We ran CCSD(T) with measured sublimation enthalpies on the reaction Rh(acac)(CO)2(g) + 3 N2O(g) → Rh(s) + 7 CO(g) + 7/2 H2(g) + 3 N2(g) (acac: acetylacetonate) and found that its ΔH_298K for the reaction is -4.18 eV.
When the reaction Co(iPr-dad)2(g) + SiH3CH3(g) → CoSi(s) + 2 CH3CH(CH3)NCCHNC(CH3)CH3(g) + 1/2 C2H4(g) + 4 H2(g) (iPr-dad: 1,4-diisopropyl-1,4-diazabutadiene) is calculated with ωB97M(2) with measured sublimation enthalpies and rev-vdW-DF2's formation energy of the solid (remark: the same calculation in ωB97M-V missed its lab check), the ΔH_298K for the reaction is 3.39 eV.
When the reaction MoOCl4(g) + 2 H2(g) → Mo(s) + 1/2 O2(g) + 4 HCl(g) is calculated with ωB97M(2) with measured sublimation enthalpies (remark: the same calculation in ωB97M-V missed its lab check), the ΔH_298K for the reaction is 2.05 eV.
We ran ωB97M-V with measured sublimation enthalpies and rev-vdW-DF2's formation energy of the solid on the reaction Ni(dmap)2(g) + 3 SiH2I2(g) → NiSi2(s) + CH3N(CH3)CH2C(CH3)O(g) + CH3CHCH2(g) + CH3NCH2(g) + SiI2(g) + H2(g) + H2O(g) + 4 HI(g) (dmap: 1-dimethylamino-2-propoxide) (remark: this method missed its lab check) and found that its ΔH_298K for the reaction is 3.73 eV.
When the reaction Ru(PF3)5(g) + 5 (CH3)2NNH2(g) → Ru(s) + 10 HCN(g) + 5 PH3(g) + 15 HF(g) is calculated with CCSD(T) with measured sublimation enthalpies, the ΔH_298K for the reaction is 18.45 eV.
When the reaction Ir(CH2CHCHCH2)Cp(g) + 25/2 H2(g) → Ir(s) + 9 CH4(g) is calculated with CCSD(T) with measured sublimation enthalpies, the ΔH_298K for the reaction is -9.68 eV.
We ran CCSD(T) with measured sublimation enthalpies and rev-vdW-DF2's formation energy of the solid on the reaction TiBr4(g) + 7/3 [AlI3]2(g) + 7/2 H2(g) → TiAl(s) + 1/6 AlBr3(g) + 7/2 AlBrI2(g) + 7 HI(g) and found that its ΔH_298K for the reaction is 8.49 eV.
When the reaction Rh(C2H4)2Cp(g) + Al(N(CH3)2)3(g) → RhAl(s) + CpH(g) + 2 CH3NCH2(g) + 2 C2H4(g) + HCN(g) + H2(g) + CH4(g) is calculated with ωB97M-V with measured sublimation enthalpies and rev-vdW-DF2's formation energy of the solid (remark: this method missed its lab check), the ΔH_298K for the reaction is 1.70 eV.
We ran CCSD(T) with measured sublimation enthalpies and rev-vdW-DF2's formation energy of the solid on the reaction Ni(dmap)2(g) + SiHCl3(g) + H2(g) → NiSi(s) + CH3N(CH3)CH2C(CH3)O(g) + CH3CHCH2(g) + CH3NCH2(g) + 3 HCl(g) + H2O(g) (dmap: 1-dimethylamino-2-propoxide) and found that its ΔH_298K for the reaction is 2.91 eV.
When the reaction Cu(acac)2(g) + 8 Al(CH3)2Cl(g) → CuAl2(s) + 2 Al(acac)(CH3)2(g) + 4 Al(CH3)Cl2(g) + 8 CH3(g) (acac: acetylacetonate) is calculated with ωB97M-V with measured sublimation enthalpies and rev-vdW-DF2's formation energy of the solid (remark: this method missed its lab check), the ΔH_298K for the reaction is 9.20 eV.
When the reaction 6 Al(CH3CH(CH2)CH3)3(g) + Ru(tmm)(CO)3(g) → RuAl6(s) + 7 CH3CH(CH3)CH3(g) + 12 CH3C(CH2)CH3(g) + 3 CO(g) + H2(g) (tmm: trimethylenemethane) is calculated with ωB97M-V with measured sublimation enthalpies and rev-vdW-DF2's formation energy of the solid (remark: this method missed its lab check), the ΔH_298K for the reaction is 1.30 eV.
When the reaction Ti(N(CH3)2)4(g) + 2 SiH3CH3(g) → TiSi2(s) + 4 CH3NCH2(g) + 4 H2(g) + 2 CH4(g) is calculated with ωB97M(2) with measured sublimation enthalpies and rev-vdW-DF2's formation energy of the solid (remark: the same calculation in ωB97M-V missed its lab check), the ΔH_298K for the reaction is 3.34 eV.
We ran CCSD(T) with measured sublimation enthalpies and rev-vdW-DF2's formation energy of the solid on the reaction NbI$_5$(g) + 9/2 SiH$_3$CH$_3$(g) → NbSi$_2$(s) + 5/2 SiI$_2$(g) + 27/4 H$_2$(g) + 9/2 CH$_3$(g) and found that its ΔH_298K for the reaction is 10.02 eV.
We ran ωB97M(2) with measured sublimation enthalpies and rev-vdW-DF2's formation energy of the solid on the reaction PtCl2(CO)2(g) + 2/3 Si3H8(g) → PtSi(s) + SiCl2(g) + 2 CO(g) + 8/3 H2(g) (remark: the same calculation in ωB97M-V missed its lab check) and found that its ΔH_298K for the reaction is -1.36 eV.
When the reaction MoO2Br2(g) + 5 SiH2I2(g) → MoSi2(s) + SiBr2(g) + 2 SiO(g) + 5 H2(g) + 10 I(g) is calculated with ωB97M-V with measured sublimation enthalpies and rev-vdW-DF2's formation energy of the solid (remark: this method missed its lab check), the ΔH_298K for the reaction is 16.42 eV.
We ran ωB97M(2) with measured sublimation enthalpies and rev-vdW-DF2's formation energy of the solid on the reaction Ru(tmm)(CO)3(g) + SiH3N(CH3)2(g) → RuSi(s) + CH3NCH2(g) + 4/3 CH3CCH(g) + 3 CO(g) + 7/3 H2(g) (tmm: trimethylenemethane) (remark: the same calculation in ωB97M-V missed its lab check) and found that its ΔH_298K for the reaction is 3.64 eV.
We ran ωB97M-V with measured sublimation enthalpies and rev-vdW-DF2's formation energy of the solid on 2 PtF$_6$ (g) + 4 SiH$_3$Cl (g) → Pt$_2$Si (s) + 3 SiF$_4$ (g) + 4 H$_2$ (g) + 4 HCl (g) (remark: this method missed its lab check) and found that its ΔH_298K for the reaction is -37.81 eV.
We ran ωB97M(2) with measured sublimation enthalpies and rev-vdW-DF2's formation energy of the solid on the reaction Ir(EtCp)(cod)(g) + AlI3(g) + 9/2 H2(g) → IrAl(s) + 15/2 C2H4(g) + 3/2 I2(g) (cod: 1,5-cyclooctadiene) (remark: the same calculation in ωB97M-V missed its lab check) and found that its ΔH_298K for the reaction is 4.75 eV.
We ran ωB97M-V with measured sublimation enthalpies and rev-vdW-DF2's formation energy of the solid on the reaction Ir(Me-amd)(CO)2(g) + SiH2Cl2(g) → IrSi(s) + 1/2 CH3CHNCH3(g) + 1/2 CH3NCCH2(g) + CH2NH(g) + 2 CO(g) + 2 HCl(g) (Me-amd: N,N'-dimethylacetamidinate) (remark: this method missed its lab check) and found that its ΔH_298K for the reaction is 2.33 eV.
We ran ωB97M-V with measured sublimation enthalpies and rev-vdW-DF2's formation energy of the solid on the reaction 3 Mo(PF3)6(g) + 4/3 SiH3Cl(g) → Mo3Si(s) + 1/3 SiCl4(g) + 18 PF3(g) + 2 H2(g) (remark: this method missed its lab check) and found that its ΔH_298K for the reaction is 5.22 eV.